Computed values

Hg₂Tl₇ (space group P-3m1, no. 164) by r2SCAN → minimum Hg–Tl interatomic distance 3.18 Å, NN Tl–Tl separation 3.20 Å
PdCu₃Au₄ (space group P4/mmm, no. 123) by r2SCAN → minimum Cu–Au interatomic distance 2.66 Å, minimum Pd–Au interatomic distance 2.82 Å